DFT results

At the TM level, a Sn-on-Ga substitution (site 2 of 3) in Ga8RuZr2 (space group P4/mmm, no. 123) (substitution level 1/32) (remark: doubtful: it includes the strain energy of another functional's geometry) shows an energy of substitution of 0.53 eV.
According to r2SCAN+D3(BJ), a Cd-on-Ga substitution (4-fold site) in Ga3Pd4La2Si (space group C222, no. 21) (substitution level 1/9) has a density of states N(E) averaged over approximately EF ± 0.4 eV of 0.537 states/eV per atom.
At the DFT-HSE06 level, gallium orthotantalate (100) (space group Pna2_1, no. 33) (thickness t = 8.4 Å) shows a calculated minimum direct energy gap of 4.172 eV.
According to DFT-PBEsol, Mg3Ba (110) (space group Fm-3m, no. 225) (thickness t = 11.0 Å) has a density of states N(E) averaged over approximately EF ± 0.2 eV of 0.898 states/eV per atom.
At the PET-OMat-S (machine-learned potential) level, In4Ni2MgCa (space group Amm2, no. 38) shows an average volume per atom of 20.7 Å3/atom.
At the HISS level, a Co-on-Li substitution in ilmenite lithium metaniobate (12.5% Co doping) shows a calculated occupied-unoccupied gap of 2.001 eV, a net magnetic moment of the simulation cell (spin only) of 2 Bohr magnetons and a maximum spin magnetic moment on a single atom of 2.705 Bohr magnetons.
According to DFT-PBEsol, an Al-on-Ge substitution (next to 4 Co, 1 Pd and 4 Pt) in Co2PtPdGe2 (space group P4mm, no. 99) (substitution level 1/8) has an energy of substitution of -0.30 eV.
According to DFT-PBEsol, a neutral missing Sb atom (site 1 of 5) in In6AsSb5 (space group P4mm, no. 99) (supercell size: 24 atoms) has a density of states N(E) averaged over approximately EF ± 0.4 eV of 0.445 states/eV per atom.
At the DFT-PBEsol level, Fe4HfGe6 (100) (space group I-42m, no. 121) (thickness t = 9.1 Å) shows a calculated band gap of 0.00 eV.
At the DFT-PBEsol level, a neutral O vacancy (1-fold site) in CdVO3 (space group Pnma) (40-atom cell, from the pure elements) shows an E_f of 4.49 eV.
According to PET-OMat-S+D3(BJ) (machine-learned potential), a freestanding sheet of RhTeBr (space group P3m1, no. 156) (1 monolayer) has an E_form of -0.44 eV per atom.
According to TASK, the (100) surface of Li2O (space group P42/mnm) (10.7 Å film) has a VBM depth below vacuum of 3.00 eV.
At the DFT-HSE06 level, Ta2CN (110) (space group Cmc2_1, no. 36) (thickness t = 12.4 Å) (remark: doubtful: it includes the strain energy of another functional's geometry) shows a γ_surf of 2.90 J/m^2.
According to DFT-PBEsol, In6Bi2SbSe3 (space group C2/m) has an E_form of -0.21 eV per atom.
According to r2SCAN+rVV10, Ti2Zr2C3 (001) (space group C2/m, no. 12) (thickness t = 5.3 Å) has an E_vac − EF of 3.53 eV.
According to SevenNet-0 (machine-learned potential), InBaAs (space group Pnma, no. 62) has an elastic Debye temperature θD of 147.4 K.